Within MACE-MPA-0 (machine-learned potential), a V_N^{0} center (site 2 of 2) in phenacite-type germanium nitride (28-atom cell, N-rich) is found to have a defect formation energy of 1.94 eV. Within PBE, a V_Ga^{0} center (site 2 of 3) in trigonal GaAlSb2 [P3m1] (36-atom cell, from the pure elements) (remark: doubtful: it includes the strain energy of another functional's geometry) is found to have a defect formation energy of 1.83 eV. An O_i^{0} center in tetragonal Ba2ZrTiO6 [P4mm] (30-atom cell, from the pure elements) was studied in MACE-MPA-0+D3(BJ) (machine-learned potential), where its defect formation energy equals 1.33 eV. A V_Fe^{0} center (site 1 of 3) in monoclinic MgHfRe2Fe2 [Pm] (36-atom cell, from the pure elements) was studied in SevenNet-0 (machine-learned potential), where its defect formation energy equals 1.75 eV.